DFT results

ordered CsRb$_{0.5}$K$_{0.5}$ClF in P2/m, No. 10 was studied in PET-MAD-S 1.6+D3(BJ) (machine-learned potential) (remark: doubtful: the cell and its end members may not have kept one structure), where its ΔE$_{mix}$ vs. P2/m Cs$_2$RbKF$_4$ and P2/m Cs$_2$RbKCl$_4$ equals 111.8 meV per atom. KRbCs$_2$Cl$_3$F in Pm, No. 6 was studied in PBEsol+D3(BJ), where its ΔE$_{mix}$ vs. P2/m Cs$_2$RbKF$_4$ and P2/m Cs$_2$RbKCl$_4$ equals 41.79 meV per atom.